First-principles data

O-site vacancy in amorphous quaternary In–Ga–Zn–O, In:Ga:Zn = 1:3:2 (simulation cell of 168 atoms, sample ID 4, Fermi level at the conduction band bottom, energies vs. ½O₂) was studied in hybrid DFT (HSE06) (remark: a learned potential made the glass; not checked against measurements; corrected for the glass's own relaxation), where its formation energy at the most stable site (charge +2) equals 2.54 eV and its formation energy at the most stable site (charge 0) equals 2.27 eV.
vacant O site in amorphous In–Ga oxide (In:Ga = 3:1) (simulation cell of 180 atoms, sample ID 8, Fermi level at the conduction band bottom, energies vs. ½O₂) was studied in HSE06 (relaxed in HSE06) (remark: a learned potential made the glass; not checked against measurements; corrected for the glass's own relaxation), where its formation energy at the most stable site (charge +2) equals 1.10 eV.